hexagonal Ni3Sc3Mg2 [P6_3/mcm, No. 193], neutral Sc-on-Mg antisite defect, 32-atom cell by DFT-HSE06 → DOS within ~0.4 eV of EF 0.635 states/eV per atom
tetragonal VTl2ClF5 [I4mm, No. 107] by DFT-r2SCAN → E_f -2.44 eV atom⁻¹
monoclinic Ge2OF4 [Cc, No. 9], neutral F-site vacancy (site 4 of 4), 28-atom cell by rVV10 (remark: doubtful) → net spin magnetization integrated over the cell 0.500 μB
monoclinic MoV2S6 [C2/m, No. 12], free-standing 2D crystal, 1 layer by HSE12s → DOS within ~0.2 eV of EF 0.209 states/eV per atom
TbSeO3Cl [Pnma], (010) surface, 3.5 Å film by PBEsol+SOC → total magnetic moment per atom 0.99 Bohr magnetons per atom
tetragonal AgNiCo2(100) surface [I4/mmm, No. 139], 5.4 Å film by DFT-PBEsol → γ_surf 2.15 J/m²
monoclinic V2MgO2F6 [C2, No. 5], neutral O self-interstitial, 33-atom cell by DFT-PBEsol → net spin magnetization integrated over the cell 6 μB, largest single-site spin moment (m_max) 0.911 μB
Y6As5S [C2/m], Gd substituting for Y (site 2 of 2), 1 in 18 by SevenNet-0 (machine-learned potential) → substitutional energy -0.02 eV